First-principles data

At the DFT-r2SCAN level, Sc6CuTeSe (P-62c) shows a density of 4.760 g/cm³, a mean nearest-neighbour (NN) spacing of 2.828 Å, an a-axis length of 7.639 Å and a lattice parameter c of 7.453 Å. According to DFT-PBEsol, Pb5Se7 (#12) has a density of 7.886 g/cm³, a mean nearest-neighbour (NN) spacing of 2.873 Å, a b-axis lattice constant of 4.113 Å and a mean radius of the first coordination shell around the lead site of 3.005 Å. According to DFT-PBEsol, AmBr2 (#14) has a density of 7.309 g/cm³, a mean nearest-neighbour (NN) spacing of 2.991 Å, a b-axis lattice constant of 7.514 Å, a lattice parameter c of 7.168 Å, an angle between the a and c axes of the conventional cell of 98.49 deg and a mean radius of the first coordination shell around the bromine site of 3.024 Å. As measured, AmBr2 (SrBr2 type, P4/n) has a density of 7 g/cm³. At the DFT-r2SCAN level, LiCrTe2 (#166) shows a density of 4.456 g/cm³, a mean nearest-neighbour (NN) spacing of 2.654 Å, an a-axis length of 4.074 Å, a lattice parameter c of 24.44 Å and an average nearest-neighbor distance at the 2-coordinate Li site of 2.617 Å. At the DFT-r2SCAN level, Zr2AuAl (#139) shows a density of 8.772 g/cm³, a mean nearest-neighbour (NN) spacing of 2.998 Å, an a-axis length of 4.282 Å, a lattice parameter c of 8.393 Å and an average nearest-neighbor distance at the 12-coordinate Zr site of 3.008 Å. At the r2SCAN+D3(BJ) level, VMoSe4 (#8) shows a density of 6.434 g/cm³, a mean nearest-neighbour (NN) spacing of 2.483 Å, an a-axis length of 12.67 Å, a b-axis lattice constant of 3.311 Å, a lattice parameter c of 5.759 Å and an angle between the a and c axes of the conventional cell of 98.66 deg. At the DFT-r2SCAN level, Pb2MgSeTe2 (#139) shows a density of 6.846 g/cm³, a mean nearest-neighbour (NN) spacing of 2.868 Å, an a-axis length of 4.513 Å, a lattice parameter c of 18.41 Å and an average nearest-neighbor distance at the 6-coordinate Mg site of 3.075 Å. According to HSE06+D3, ordered GaTe0.5S0.5 (#164) (P-3m1-ordered, unlike-pair fraction 17%) has a density of 4.724 g/cm³, a mean nearest-neighbour (NN) spacing of 2.462 Å, an a-axis length of 3.838 Å and a lattice parameter c of 32.97 Å. According to DFT-r2SCAN, Al7P3As3Sb (Imm2) has a density of 3.290 g/cm³, a mean nearest-neighbour (NN) spacing of 2.430 Å, an a-axis length of 4.003 Å, a b-axis lattice constant of 4.004 Å, a lattice parameter c of 39.56 Å and an average nearest-neighbor distance at the 4-coordinate Al site of 2.452 Å. According to DFT-r2SCAN, WCo2Pt (P4/mmm) has a density of 16.27 g/cm³, a mean nearest-neighbour (NN) spacing of 2.589 Å, an a-axis length of 3.792 Å, a lattice parameter c of 3.528 Å and an average nearest-neighbor distance at the 12-coordinate W site of 2.620 Å. According to HSE06+D3, CSe2 (#167) has a density of 2.747 g/cm³, a mean nearest-neighbour (NN) spacing of 1.687 Å, an a-axis length of 13.07 Å, a lattice parameter c of 16.67 Å and a mean radius of the first coordination shell around the selenium site of 1.687 Å. According to DFT-PBEsol, KSmSe2 (#166) has a density of 4.871 g/cm³, a mean nearest-neighbour (NN) spacing of 3.010 Å, an a-axis length of 4.273 Å, a lattice parameter c of 22.47 Å and an average nearest-neighbor distance at the 6-coordinate Se site of 3.108 Å. According to DFT-HSE06, In2Al3As4Bi (#119) has a density of 5.104 g/cm³, a mean nearest-neighbour (NN) spacing of 2.542 Å, an a-axis length of 4.219 Å, a lattice parameter c of 29.94 Å and an average nearest-neighbor distance at the 4-coordinate Bi site of 2.687 Å. At the DFT-r2SCAN level, ordered YAs0.5P0.5 (#123) shows a density of 4.947 g/cm³, a mean nearest-neighbour (NN) spacing of 2.877 Å, an a-axis length of 4.068 Å, a lattice parameter c of 5.754 Å and an average nearest-neighbor distance at the 6-coordinate P site of 2.877 Å. According to DFT-HSE06, CaPb2S3 (I4/mmm) has a density of 5.960 g/cm³, a mean nearest-neighbour (NN) spacing of 2.871 Å, an a-axis length of 4.166 Å, a lattice parameter c of 17.68 Å and an average nearest-neighbor distance at the 6-coordinate Pb site of 2.966 Å. According to DFT-PBEsol, Fe3Co3Ni2 (#69) has a density of 8.952 g/cm³, a mean nearest-neighbour (NN) spacing of 2.466 Å, an a-axis length of 6.928 Å, a b-axis lattice constant of 7.018 Å, a lattice parameter c of 7.045 Å and an average nearest-neighbor distance at the 12-coordinate Ni site of 2.474 Å. According to DFT-r2SCAN, BaSn2 (P6/mmm) has a density of 5.750 g/cm³, a mean nearest-neighbour (NN) spacing of 3.212 Å, an a-axis length of 5.047 Å, a lattice parameter c of 4.907 Å and an average nearest-neighbor distance at the 3-coordinate Sn site of 2.914 Å. According to DFT-r2SCAN, Zr3NbSb2As2 (#187) has a density of 7.242 g/cm³, a mean nearest-neighbour (NN) spacing of 2.723 Å, an a-axis length of 3.920 Å, a lattice parameter c of 26.19 Å and an average nearest-neighbor distance at the 6-coordinate Nb site of 2.743 Å. According to HSE06+D3, SeO3 (#63) has a density of 2.502 g/cm³, a mean nearest-neighbour (NN) spacing of 1.591 Å, an a-axis length of 5.781 Å, a b-axis lattice constant of 10.28 Å, a lattice parameter c of 5.671 Å and an average nearest-neighbor distance at the 3-coordinate Se site of 1.593 Å. Experimentally, SeO3 (P-421c) has a density of 3.44 g/cm³. At the DFT-r2SCAN level, YIrFeB2 (#119) shows a density of 8.939 g/cm³, a mean nearest-neighbour (NN) spacing of 2.255 Å, an a-axis length of 3.760 Å, a lattice parameter c of 9.426 Å and an average nearest-neighbor distance at the 16-coordinate Y site of 3.034 Å. According to DFT-r2SCAN, TaSiAs (P3112) has a density of 10.14 g/cm³, a mean nearest-neighbour (NN) spacing of 2.640 Å, an a-axis length of 4.893 Å, a lattice parameter c of 6.731 Å and an average nearest-neighbor distance at the 10-coordinate As site of 2.756 Å. At the DFT-r2SCAN level, HfTi2Se6 (#12) shows a density of 5.683 g/cm³, a mean nearest-neighbour (NN) spacing of 2.539 Å, an a-axis length of 12.64 Å, a b-axis lattice constant of 4.890 Å, a lattice parameter c of 8.311 Å and an angle between the a and c axes of the conventional cell of 121.7 deg. At the DFT-PBEsol level, CrFePt6 (P4/mmm) shows a density of 18.39 g/cm³, a mean nearest-neighbour (NN) spacing of 2.731 Å, an a-axis length of 3.865 Å, a lattice parameter c of 7.727 Å and an average nearest-neighbor distance at the 12-coordinate Fe site of 2.731 Å. According to DFT-r2SCAN, Pd2InSn (#47) has a density of 10.04 g/cm³, a mean nearest-neighbour (NN) spacing of 2.800 Å, an a-axis length of 4.004 Å, a b-axis lattice constant of 8.528 Å, a lattice parameter c of 8.649 Å and an average nearest-neighbor distance at the 12-coordinate In site of 3.006 Å. At the r2SCAN+D3(BJ) level, AgCl4 (#12) shows a density of 3.012 g/cm³, a mean nearest-neighbour (NN) spacing of 2.250 Å, an a-axis length of 7.063 Å, a b-axis lattice constant of 12.99 Å, a lattice parameter c of 6.273 Å and an angle between the a and c axes of the conventional cell of 106.9 deg. According to DFT-r2SCAN, Au4AgGa (#65) has a density of 15.54 g/cm³, a mean nearest-neighbour (NN) spacing of 2.819 Å, an a-axis length of 4.103 Å, a b-axis lattice constant of 11.97 Å, a lattice parameter c of 4.201 Å and an average nearest-neighbor distance at the 12-coordinate Ag site of 2.872 Å. According to DFT-r2SCAN, Ca2CoCuO4 (#71) (Immm-ordered, unlike-pair fraction 100%) has a density of 4.505 g/cm³, a mean nearest-neighbour (NN) spacing of 1.997 Å, an a-axis length of 6.295 Å, a b-axis lattice constant of 6.791 Å and a lattice parameter c of 9.195 Å. According to DFT-r2SCAN, thortveitite-type Cr2P2O7 has a density of 3.598 g/cm³, a mean nearest-neighbour (NN) spacing of 1.611 Å, an a-axis length of 7.016 Å, a b-axis lattice constant of 8.429 Å, a lattice parameter c of 4.569 Å and an angle between the a and c axes of the conventional cell of 108.3 deg. According to DFT-PBEsol, NbPt2Co (#123) has a density of 15.88 g/cm³, a mean nearest-neighbour (NN) spacing of 2.695 Å, an a-axis length of 3.811 Å, a lattice parameter c of 3.903 Å and an average nearest-neighbor distance at the 12-coordinate Pt site of 2.717 Å. At the DFT-r2SCAN level, MoPt7 (#187) shows a density of 19.82 g/cm³, a mean nearest-neighbour (NN) spacing of 2.745 Å, an a-axis length of 5.531 Å, a lattice parameter c of 4.621 Å and an average nearest-neighbor distance at the 12-coordinate Pt site of 2.788 Å. According to DFT-r2SCAN, CoIn2TiO6 (#146) has a density of 6.258 g/cm³, a mean nearest-neighbour (NN) spacing of 1.993 Å, an a-axis length of 5.308 Å, a lattice parameter c of 14.11 Å and an average nearest-neighbor distance at the 6-coordinate Ti site of 1.996 Å. According to rVV10, Mo2Pt2Se5Te3 (P3m1) has a density of 7.871 g/cm³, a mean nearest-neighbour (NN) spacing of 2.647 Å, an a-axis length of 3.730 Å, a lattice parameter c of 23.81 Å and an average nearest-neighbor distance at the 6-coordinate Mo site of 2.716 Å.